Relaxed structures from a DFT study of these cases:
- bulk wurtzite Al0.67Sc0.33N; ordered alloy with zigzag chains of the rarer cation, at -2% biaxial strain in its (0001) plane
- bulk bcc Mo; stress-free
- a shorted capacitor of wurtzite Al0.67Sc0.33N (0001) between Mo(110) electrodes; 8 cation planes thick, ordered alloy with zigzag chains of the rarer cation, at -2% biaxial strain, bcc Mo strained to fit the film, abrupt single-domain model

They can include metastable forms, forms that only their symmetry keeps from distorting, and reference structures, such as a clean host or a free molecule. Many lattices were held, and may come from another functional. Learned potentials proposed many of the starting structures, and made any amorphous part.

A periodic stack of film and electrode (48 Al, 60 Mo, 72 N and 24 Sc atoms), relaxed in r2SCAN+rVV10 with its third lattice vector free:
204
Lattice="5.5237 0 0 -2.7618 14.4209 0 -1.8295 -2.6098 32.0692" pbc="T T T"
Al 2.622 7.972 0.005
Al 0.002 12.703 0.022
Al 2.721 11.199 0.103
N 2.949 1.789 1.826
N 0.166 2.992 1.806
N 0.07 6.597 1.791
N 2.816 7.878 1.84
N 0.065 12.62 1.906
N 2.827 11.274 1.951
N -0.114 -0.05 2.055
N 2.612 4.826 2.074
N -0.144 9.589 2.103
Sc -0.838 4.776 2.341
Sc 1.942 0.004 2.404
Al 4.663 1.61 2.52
Al 1.882 3.153 2.512
Al 1.802 6.455 2.514
Al -0.959 7.957 2.536
Al 1.827 12.745 2.538
Sc 1.866 9.58 2.593
Al -0.941 11.223 2.585
N 4.548 1.722 4.385
N 1.782 3.041 4.379
N 1.73 6.558 4.379
N -1.043 7.839 4.4
N 1.76 12.658 4.414
N -0.761 4.783 4.502
N -1.01 11.328 4.453
N 2.005 -0.016 4.553
N 1.955 9.597 4.699
Sc 2.723 4.802 4.945
Sc -0.031 -0.022 4.995
Al 2.797 1.62 5.044
Al 0.028 3.155 5.031
Al -0.007 6.419 5.045
Al 2.752 7.938 5.098
Sc -0.099 9.578 5.067
Al 2.766 11.254 5.104
Al 0.016 12.766 5.07
N 2.859 1.723 6.919
N 0.092 3.059 6.91
N 0.082 6.523 6.924
N 0.091 12.67 6.95
N 2.85 7.837 6.955
N -2.672 11.355 6.967
N -0.119 -0.013 7.135
N 2.638 4.792 7.094
N -0.15 9.592 7.18
Sc 1.911 9.597 7.54
Sc 1.915 -0.009 7.574
Al 4.606 1.634 7.582
Al 1.842 3.15 7.57
Sc -0.858 4.785 7.563
Al 1.83 6.421 7.599
Al -0.933 7.934 7.62
Al -0.928 11.255 7.623
Al 1.837 12.771 7.618
N 1.756 3.049 9.447
N -1.006 1.731 9.455
N 1.754 6.53 9.477
N -1.009 7.84 9.486
N -1.005 11.349 9.492
N 1.757 12.664 9.494
N 1.979 -0.014 9.708
N -0.786 4.79 9.697
N 1.989 9.597 9.661
Sc -0.07 -0.01 10.101
Al 2.777 1.642 10.131
Al 0.016 3.138 10.129
Sc 2.691 4.787 10.099
Al 2.771 7.956 10.149
Sc -0.054 9.595 10.074
Al 0.012 6.439 10.154
Al -2.749 11.236 10.155
Al 0.012 12.754 10.161
N 2.86 1.745 11.998
N 0.1 3.033 11.998
N 0.093 6.551 12.025
N 2.854 7.87 12.027
N -2.671 11.322 12.033
N 0.09 12.646 12.032
N -0.142 -0.019 12.236
N 2.621 4.794 12.224
N -0.122 9.598 12.192
Sc 1.92 -0.012 12.598
Sc -0.844 4.789 12.595
Al -0.932 1.639 12.681
Al 1.833 3.14 12.681
Al 1.839 6.448 12.682
Al -0.92 7.974 12.694
Sc 1.892 9.597 12.681
Al -0.921 11.221 12.697
Al 1.837 12.744 12.686
N 1.772 6.548 14.548
N -1.029 1.751 14.554
N 1.74 3.031 14.551
N -0.99 7.894 14.577
N -0.99 11.302 14.581
N 1.767 12.641 14.556
N 1.998 -0.029 14.715
N -0.763 4.805 14.707
N 1.955 9.602 14.839
Sc -0.057 -0.007 15.103
Sc 2.715 4.782 15.12
Al 2.753 1.619 15.228
Al 0 3.159 15.214
Al 0.024 6.44 15.2
Al 2.779 7.949 15.245
Al 0.019 12.755 15.21
Sc -0.066 9.599 15.32
Al -2.738 11.25 15.254
N 2.797 1.72 17.117
N 0.061 3.056 17.1
N 0.123 6.523 17.068
N -2.642 7.829 17.113
N -2.628 11.373 17.135
N 0.102 12.664 17.082
N -0.164 0 17.188
N 2.654 4.768 17.219
N -0.112 9.594 17.537
Al -0.964 1.611 17.745
Sc 1.857 -0.033 17.774
Al 1.81 3.184 17.79
Sc -0.844 4.802 17.762
Al 1.871 6.378 17.782
Al -0.902 7.889 17.828
Sc 2.005 9.596 17.798
Al -3.678 12.803 17.774
Al -0.89 11.296 17.86
Mo -0.229 9.572 20.07
Mo -1.023 0.01 20.293
Mo 2.664 2.343 20.426
Mo -0.092 2.463 20.353
Mo -2.053 12.021 20.389
Mo 0.712 12.076 20.358
Mo -2.054 4.845 20.481
Mo 0.791 4.85 20.473
Mo -1.11 7.217 20.482
Mo 1.639 7.248 20.473
Mo -2.958 9.609 20.546
Mo 1.68 -0.008 20.572
Mo -0.209 -1.209 22.628
Mo 2.607 -1.204 22.633
Mo -1.079 10.824 22.619
Mo 1.618 10.804 22.618
Mo 0.74 1.21 22.656
Mo 3.552 1.215 22.656
Mo -1.059 3.612 22.65
Mo 1.682 3.609 22.68
Mo -0.16 6.008 22.698
Mo 2.612 6.008 22.71
Mo -1.988 8.427 22.669
Mo 0.728 8.416 22.673
Mo -1.1 -0.001 24.913
Mo 1.645 0.006 24.891
Mo -0.172 2.414 24.933
Mo 2.607 2.412 24.905
Mo -1.994 4.819 24.943
Mo 0.771 4.814 24.946
Mo 1.684 7.226 24.938
Mo -2.94 9.622 24.899
Mo -0.182 9.621 24.917
Mo -2.031 12.017 24.873
Mo 0.74 12.021 24.893
Mo -1.066 7.221 24.95
Mo 2.514 -1.191 27.114
Mo -3.879 10.822 27.141
Mo -1.129 10.821 27.12
Mo -0.227 -1.199 27.215
Mo -2.051 1.19 27.178
Mo 0.736 1.204 27.167
Mo -1.076 3.603 27.187
Mo 1.69 3.607 27.203
Mo -2.878 6.029 27.237
Mo -0.072 6.028 27.229
Mo -1.968 8.419 27.184
Mo 0.828 8.427 27.217
Mo 3.202 -2.209 29.27
Mo -0.245 2.503 29.343
Mo -0.841 7.204 29.343
Mo -1.154 0.012 29.405
Mo 2.591 2.288 29.447
Mo 0.887 4.709 29.431
Mo -1.985 4.903 29.368
Mo -2.835 9.523 29.37
Mo 1.437 -0.002 29.528
Mo -0.15 9.775 29.482
Mo -2.323 11.865 29.568
Mo 1.699 7.226 29.791
N 2.795 -0.869 31.143
N -3.059 5.259 31.228
N 0.004 0.411 31.287
N -0.193 3.953 31.264
N -2.921 8.668 31.426
N 0.114 7.017 31.496
N -0.081 9.981 31.557
N -2.5 11.794 31.75
N -2.642 2.16 31.764
Sc 0.945 11.729 31.945
Al -1.766 0.544 32.019
Sc 0.85 2.217 31.982
Al -1.924 3.831 31.987
Sc -1.918 6.943 32.024
Al 1.036 -0.989 32.054
